First-principles data

Calculations on the H interstitial paired with a missing O atom in sinoite (Si₂N₂O) (charge -2, spin 1/2, about C1 symmetry, nucleus: Si with 1 O at 1.64 Å and 3 N at 1.70 to 1.74 Å, 4.66 Å from the atom with the most spin) with r2SCAN on HSE06 geometries (remark: the isotropic part lacks core polarization) yield an isotropic hyperfine constant a(²⁹Si) of -29.1 MHz and an axial spin-dipolar term b of the ²⁹Si A-tensor (A∥ = a_iso + 2b) of -1.95 MHz.

With LAK, we obtain for an O vacancy in a stack of orthorhombic Hf0.5Zr0.5O2 between W(001) electrodes with 6.0 more O per nm² (2.1 Å from the electrode's outer plane at interface 1, at a site bonded to 1 W + 2 Zr, 7.5×10¹³ per cm²) (remark: one site in one model; not checked against measurements) a formation energy with E_F at the electrode Fermi level, relative to O₂ molecules of 4.74 eV, an energy cost of moving oxygen from this site to an interstitial site deep in the electrode (negative when favourable) of 5.04 eV and an O transfer energy from this site to the nearer interface (negative = favourable) of 0.60 eV.

With ωB97M(2)//PBE0-D3(BJ), we obtain for the gas-phase reaction Ta(nBu)Cl4 → TaHCl4 + C4H8 (C4H8: 1-butene) (remark: not checked against measurements; the saddle lies below the separated products) a ΔH‡_298K for a single step of 84.8 kJ mol⁻¹.

Calculations on clean c-TaN(100) substrate, distorted, after CH₂ adsorption (undissociated, 0.65 molecules/nm²) with r2SCAN+rVV10 (remark: the thin slab distorts; the surface is metastable, as it has a lower form) yield a minimum C-Ta distance between adsorbate C and surface Ta of 2.22 angstrom and a largest adsorption-induced change in C-H bond length of 0.017 angstrom.

Calculations on aqueous Si-N acid hydrolysis of Si(NH₂)F₂-NH₂ (SiN cluster model) with H₃O⁺ (3 additional explicit H₂O, etchant at 1 mol L⁻¹, associative reaction path) with ωB97M-V/SMD//B3LYP-D4 (remark: this method missed its lab check) yield a ΔE_elec of the reactant complex vs. separated reactants of -35.7 kJ mol⁻¹, a relative electronic energy of the first intermediate (adduct, separated reactants = 0) of -91.5 kJ mol⁻¹, an electronic energy of TS2 (H transfer) relative to the separated reactants of -80.8 kJ mol⁻¹, an electronic energy ΔE of intermediate 2 (adduct) referenced to the free reactants of -102.3 kJ mol⁻¹, a ΔE(IM3, adduct) relative to separated reactants of -102.6 kJ mol⁻¹ and an electronic energy of the hydrogen-transfer transition state (TS3) referenced to the infinitely separated reactants of -99.7 kJ mol⁻¹.

With r2SCAN+rVV10, we obtain for Mo(CO)6 adsorbed on β-phase Si₃N₄ (0001) facet with areal densities [Cl] = 6.0 nm⁻² and [NH] = 6.0 nm⁻² (cell footprint 1.50 nm²) (remark: not checked against measurements) a molecular E_ads, negative for exothermic adsorption of -0.39 eV.

Calculations on Pt at the C position in 3C-SiC (space group F-43m, cubic) with DFT (r2SCAN) yield a distance between Pt and its nearest neighbor Si in the +2 charge state of 2.21 angstrom, an off-center distance of the Pt dopant, charge state +2 of 0.01 angstrom, a distance between Pt and its nearest neighbor Si in the +1 charge state of 2.24 angstrom, an off-center distance of the Pt dopant, charge state +1 of 0.24 angstrom, a distance between Pt and its nearest neighbor Si in the 0 charge state of 2.24 angstrom and an off-center distance of the Pt dopant, charge state 0 of 0.39 angstrom.

With rev-vdW-DF2, we obtain for Cr_Mo defect in a free-standing MoSi₂N₄ monolayer a favored charge state with the Fermi energy at the gap centre of 0.00 e.

Calculations on the gas-phase dissociative ionization e⁻ + ScHEt2 → ScHEt⁺ + C2H5 + 2 e⁻ with CCSD(T)//ωB97X-D3(BJ) (remark: not checked against measurements) yield a thermodynamic threshold energy at 0 K of 8.91 eV.

Calculations on aqueous Si-Ge scission with HF₂⁻ as the etching species (SiH(GeH₃)(OH)-GeH₃ cluster for SiGe) (3 additional explicit H₂O, etchant at 1 mol L⁻¹, associative reaction path) with ωB97M-V/SMD//B3LYP-D4 (remark: this method missed its lab check) yield a ΔG(INT3) vs. separated reactants (bond broken, new group on the center, 25 °C) of 31.5 kJ mol⁻¹ and a ΔG of the product complex vs. separated reactants (25 °C) of -93.1 kJ mol⁻¹.

Calculations on an ordered monolayer of the amine C10H6F17N (R-NH2 → RNH2*, R = 1H,1H,2H,2H-perfluorodecyl) on uncoated Cu₂O(111) substrate (1.61 molecules/nm², 1 per cell) with rev-vdW-DF2 (remark: not checked against measurements; a non-stoichiometric surface may be more stable; includes a rearrangement of the surface; the reference surface relaxed to a lower form) yield an energy of reaction per attached molecule starting from the unfunctionalised substrate and the gas (negative if downhill) of -2.39 eV and a reaction energy per unit area relative to the uncoated surface and gas-phase molecules (negative = favorable) of -3.9 eV/nm².

Calculations on the reaction Si-H + NH3 → Si-NH2 + H2 of one molecule with one Si-H bond in amorphous SiCN:H dielectric whose H atomic fraction is 21% (represented by Si₄₆N₃₂C₂₆H₂₈) (cleavage of one 1.49 Å bond chosen for a low-lying transition state, between an attacked Si bonded to 1 H and 3 N and a leaving H bonded to 1 Si) with r2SCAN+rVV10 (remark: the glass is a bond-switching model; this glass's gap and easiest reactions may be those of defects) yield a zero-point contribution to the precursor-state energy (referenced to the gas-phase molecule and pristine glass) of 0.08 eV and a ΔZPE of reaction (free gas + empty glass → reacted glass + gas-phase by-product) of -0.17 eV.